DFT results

crystal  symmetry  system  functional  remark  result
PtSbSe  P213  In substituting for Sb (In_Sb), substituted fraction x = 1/16  PBEsol  -  mean density of states in a window of roughly ±0.4 eV centred on EF 0.405 states/eV per atom
Ag5Cu3  P4/mmm  Pb substituting for Ag (Pb_Ag) (site 2 of 3), substituted fraction x = 1/20  r2SCAN+SOC  doubtful  mean density of states in a window of roughly ±0.4 eV centred on EF 0.298 states/eV per atom
MgIrP  Pnma  neutral P-on-Mg antisite, 24-atom cell  HSE06  -  mean density of states in a window of roughly ±0.4 eV centred on EF 0.246 states/eV per atom
AlAu4Pd  Amm2  Pt substituting for Pd (Pt_Pd), substituted fraction x = 1/6  r2SCAN  -  mean density of states in a window of roughly ±0.4 eV centred on EF 0.317 states/eV per atom
A15 Mo3Pt  -  Pd substituting for Mo (Pd_Mo), x_Pd = 4.17%  optPBE-vdW  doubtful  mean density of states in a window of roughly ±0.4 eV centred on EF 0.953 states/eV per atom
GeMn4S8  F-43m  -  LDA  -  mean density of states in a window of roughly ±0.4 eV centred on EF 0.624 states/eV per atom; spin polarization ratio near the Fermi energy 17.08 %; maximum site-projected spin moment 3.741 μ_B
Ge2HfTa2  P4/mbm  Sb substituting for Ge (Sb_Ge), substituted fraction x = 1/12  r2SCAN  -  mean density of states in a window of roughly ±0.4 eV centred on EF 0.386 states/eV per atom
Al4CoCu4IrPt2Zr4  I-42m  -  HSE06  -  mean density of states in a window of roughly ±0.4 eV centred on EF 0.426 states/eV per atom
C2HfSc3Sn2  P3m1  neutral C vacancy (V_C) (next to 3 Hf and 3 Sc), periodic cell with 32 atoms  r2SCAN  -  mean density of states in a window of roughly ±0.4 eV centred on EF 0.382 states/eV per atom
potassium hexachloroniobate(IV) (K2NbCl6)  P4/mnc  neutral Cl vacancy (V_Cl) (1-fold site), periodic cell with 36 atoms  HISS  -  mean density of states in a window of roughly ±0.4 eV centred on EF 0.307 states/eV per atom
Mo7Ti  P4/mmm  neutral Ti vacancy (V_Ti), periodic cell with 32 atoms  HSE12s  -  mean density of states in a window of roughly ±0.4 eV centred on EF 0.545 states/eV per atom
V3FeGaSe8  R3m  neutral Se vacancy (next to 1 Fe, 1 Ga and 2 V), 26-atom cell  PBEsol  -  mean density of states in a window of roughly ±0.4 eV centred on EF 0.453 states/eV per atom; spin polarization ratio near the Fermi energy -3.71 %; total spin moment per cell 6.548 μ_B; maximum site-projected spin moment 1.435 μ_B
MgPtRhSc  F-43m  neutral Pt vacancy (V_Pt), periodic cell with 32 atoms  r2SCAN  -  mean density of states in a window of roughly ±0.4 eV centred on EF 0.433 states/eV per atom
AsCrHf  P-62m  -  MGGAC  -  mean density of states in a window of roughly ±0.4 eV centred on EF 0.779 states/eV per atom
Cr3N  P312  neutral Cr vacancy, 24-atom cell  rev-vdW-DF2  -  mean density of states in a window of roughly ±0.4 eV centred on EF 1.011 states/eV per atom
Al8HfSc3  R3m  Y substituting for Sc (Y_Sc) (next to 12 Al, 1 Hf and 3 Sc), substituted fraction x = 1/12  v2-sregTM  -  mean density of states in a window of roughly ±0.4 eV centred on EF 0.482 states/eV per atom
BaGa4Pd3  P4/mmm  Al substituting for Ga (Al_Ga), substituted fraction x = 1/16  r2SCAN  -  mean density of states in a window of roughly ±0.4 eV centred on EF 0.417 states/eV per atom
Mn2Rh3Si  Cmmm  -  HSE06  -  mean density of states in a window of roughly ±0.4 eV centred on EF 0.152 states/eV per atom; spin polarization ratio near the Fermi energy 14.00 %; maximum site-projected spin moment 4.239 μ_B
CGa2LaOs2  P4/mmm  -  rev-vdW-DF2  -  mean density of states in a window of roughly ±0.4 eV centred on EF 0.469 states/eV per atom
HfInRhRu  F-43m  neutral Rh on the Hf site (Rh_Hf), periodic cell with 32 atoms  r2SCAN  doubtful: the average over energy may be far from the value at the Fermi level itself, and can even change the other way  mean density of states in a window of roughly ±0.4 eV centred on EF 0.301 states/eV per atom
MgZrRhZn  F-43m  -  OFR2  -  mean density of states in a window of roughly ±0.4 eV centred on EF 0.638 states/eV per atom
AsRhTi  P31m  -  r2SCAN-L  -  mean density of states in a window of roughly ±0.4 eV centred on EF 0.729 states/eV per atom
Cu3MnNiPd4  Fmm2  -  PBEsol  doubtful: the average over energy may be far from the value at the Fermi level itself, and can even change the other way  mean density of states in a window of roughly ±0.4 eV centred on EF 0.807 states/eV per atom; spin polarization ratio near the Fermi energy 0.37 %
MoNb3Ta2W6  Immm  -  PBEsol  -  mean density of states in a window of roughly ±0.4 eV centred on EF 0.568 states/eV per atom; G_VRH 104.3 GPa; VRH Young's modulus 276.6 GPa; frequency of the highest optical mode at Γ in the computed cell 263.9 cm-1; excess enthalpy over a mechanical mixture of Immm NbW2Mo and Immm NbW2Ta -6.926 meV atom⁻¹; Poisson's ratio νH in the Hill approximation 0.326